Simulation summary

At the r²SCAN level, Sb at the Te position in a sheet of Li<sub>2</sub>TeI<sub>6</sub> (1 in 7) shows an ionization energy of 6.29 eV.